Calculated properties

[PBE] akimotoite (MgSiO3) in R-3, (0001) surface, 9.2 Å film: EA = 1.2 eV
[PBE] PdPtSi2 in Pmc21, (010)-oriented surface, slab thickness = 6.1 Å: work function Φ = 4.9 eV
[PBE0@PBE] BiSbTe3 in R3m, freestanding sheet, N = 2 layers (remark: doubtful): IP = 5.1 eV
[PBEsol] BiSn in Cmce: N(E) within ~0.2 eV of E_F = 0.529 states/eV per atom
[LDA] SbVC2 in R3m (remark: doubtful: it includes the strain energy of another functional's geometry): E_f = 0.9 eV atom⁻¹
[LDA] O1-NiO2 in P-3m1: cell volume per atom = 9 Å³ per atom
[LDA] W3Mo in Cmmm, (010) surface, 6.7 Å film: mean nearest-neighbor separation = 2.658 Å, extent of the slab's atomic coordinates along the surface normal = 4.309 Å, closest atom–atom distance = 2.652 Å
[PBE] wurtzite GaAs in P63mc, (11-20) surface, 12.2 Å film: EA = 4.0 eV; vs lab value: GaAs (F-43m): electron affinity = 4.07 eV (p-type)